DFT results

We ran SevenNet-l3i5 (machine-learned potential) on a neutral vacant strontium site (Va(Sr)) (site 2 of 2) in Sr2Ag2PBi in P3m1 (24 atoms per supercell, pure elements as reference) and found that its formation energy is 2.00 eV.

We ran BEEF-vdW on Sc2NiAs(0 1 0) surface in Amm2 (t_film = 9.1 Å) and found that its work function is 4.01 eV.

We ran BLYP on Cl substituting for C in Mg2C in Fm-3m (1 in 16) (remark: doubtful: it includes the strain energy of another functional's geometry) and found that its substitution energy is 2.52 eV.

We ran DFT-r2SCAN on a tungsten-on-vanadium substitution (W(V)) in Ta5VCN5 in P3m1 (1 out of 4) and found that its substitution energy is 1.19 eV.

When a neutral vacant selenium site (Va(Se)) in TaSnS3Se in P3m1 (24 atoms per supercell) is calculated with HISS+SOC, the density of states within about 0.4 eV of the Fermi level is 0.096 states/eV per atom.

We ran DFT-HSE06 on Mg2Zn2Se3Te(0 1 0) surface in Cm (t_film = 10.4 Å) and found that its calculated band gap is 3.07 eV.

When Al5P4As(0 1 0) surface in Cm (t_film = 7.8 Å) is calculated with TM, the ionization energy is 5.73 eV.

When an indium-on-magnesium substitution (In(Mg)) (site 2 of 3) in BaMg6Ag2 in P4/mmm (dopant: In, 8.33%) is calculated with DFT-r2SCAN, the mean distance from the doped site to its 12 nearest neighbours is 3.195 Å and the change in volume per atom is -0.076 %.

We ran TM on the neutral manganese self-interstitial (Mn(i)) in Cs2Mn3Se4 in Ibam (36 atoms per supercell) (remark: not the ground state) and found that its calculated widest gap near the Fermi level is 0.294 eV and its calculated gap between filled and empty levels is 0.039 eV.

We ran DFT-PBEsol on neutral cobalt on the zirconium site (Co(Zr)) in Zr3Ti3CoSe2 in P31m (27 atoms per supercell, pure elements as reference) and found that its formation energy is 2.12 eV.

We ran r2SCAN+rVV10 on N substituting for O (next to 1 Fe) in Sr4FeSbO8 in Cmmm (1 in 16) (remark: not the ground state) and found that its net spin moment of the cell is 9 μB and its largest spin moment on one atom is 4.005 μB.

When the neutral copper self-interstitial (Cu(i)) in Au8CuGe2 in C2/m (33 atoms per supercell) is calculated with DFT-r2SCAN, the largest shift of a host atom is 1.249 Å.

We ran DFT-PBEsol on neutral zirconium on the zinc site (Zr(Zn)) in Zr3PdZn2 in P4/mmm (24 atoms per supercell) and found that its density of states within about 0.4 eV of the Fermi level is 0.822 states/eV per atom.

When a neutral vacant platinum site (Va(Pt)) in Ru3PtGa4 in R-3m (32 atoms per supercell) is calculated with OFR2, the density of states within about 0.4 eV of the Fermi level is 0.436 states/eV per atom.

We ran DFT-HSE06 on the (110) surface of Ba4MgIn in P4/mmm (9.0 Å film) (remark: doubtful) and found that its density of states within about 0.2 eV of the Fermi level is 0.959 states/eV per atom.

When La3NiSi3(0 1 0) surface in Imm2 (t_film = 6.5 Å) is calculated with EV93, the work function is 3.24 eV.

We ran r2SCAN+D4 on neutral oxygen at an interstitial site (O(i)) in Sb4Se3 in R-3m (selenium-rich, 28 atoms/cell) (remark: doubtful: it includes the strain energy of another functional's geometry) and found that its formation energy is -1.01 eV.

We ran WC on Sc2Hf2Co3(0001) surface in R-3m (t_film = 14.0 Å) and found that its work function is 2.58 eV.

We ran DFT-r2SCAN on substitutional tantalum (Ta(Bi)) in rhombohedral bismuth (1 out of 32) and found that its mean distance from the doped site to its 6 nearest neighbours is 2.983 Å and its change in volume per atom is -3.563 %.

We ran HISS on a neutral vacant indium site (Va(In)) in Ti2InS in R3m (28 atoms per supercell) and found that its density of states within about 0.4 eV of the Fermi level is 0.572 states/eV per atom.

We ran HISS+SOC on AgCdAlTe3(0 1 0) surface in Cm (t_film = 6.6 Å) and found that its ionization energy is 5.89 eV.

When LaPd5P in P4/mmm is calculated with r2SCAN+rVV10, the density of states within about 0.4 eV of the Fermi level is 0.359 states/eV per atom.

We ran DFT-HSE06 on a bismuth-on-tin substitution (Bi(Sn)) in BaAu2SnS4 in C2221 (1 out of 4) and found that its calculated widest gap near the Fermi level is 1.407 eV and its calculated gap between filled and empty levels is 0.000 eV.

When Au2CuZn4(0001) surface in R-3m (t_film = 20.4 Å) is calculated with DFT-PBEsol, the density of states within about 0.2 eV of the Fermi level is 0.262 states/eV per atom.

When a tellurium-on-bismuth substitution (Te(Bi)) in CuZnBi in F-43m (dopant: Te, 25%) is calculated with WC (remark: doubtful), the density of states within about 0.4 eV of the Fermi level is 0.294 states/eV per atom.

We ran DFT-r2SCAN on a sulfur-on-arsenic substitution (S(As)) (site 1 of 2) in Ga3NPAs in Cm (1 out of 6) and found that its lattice constant a is 12.20 Å, its lattice constant b is 3.693 Å, its lattice constant c is 10.31 Å, its mean distance from the doped site to its 4 nearest neighbours is 2.441 Å and its change in volume per atom is -0.130 %.

We ran r2SCAN+D3(BJ) on MgVI4 in P2/m and found that its formation energy is -1.28 eV per atom.

We ran DFT-HSE06 on AuCuAlInTe4 in C2 and found that its calculated band gap is 1.08 eV.

We ran PBEsol+DMFT on RuIr4(1 1 0) surface in I4/m (t_film = 4.3 Å) and found that its largest lasting moment of a d shell in the paramagnet is 0.301 μB, its largest instantaneous moment of a d shell is 1.605 μB and its mass enhancement of the quasiparticles is 1.068.

We ran DFT-HSE06 on Ti3VRu8Ni4 in I4/mmm and found that its formation energy is -0.29 eV per atom.

When Ni3Ge2(0001) surface in R-3m (t_film = 18.3 Å) is calculated with PBEsol+DMFT, the calculated band gap is 0.00 eV.

We ran DFT-r2SCAN on a neutral vacant gold site (Va(Au)) in YAuGa6 in P4/mmm (32 atoms per supercell) and found that its mean outward shift of the defect site's first shell of neighbours is -0.226 Å and its largest shift of a host atom is 0.227 Å.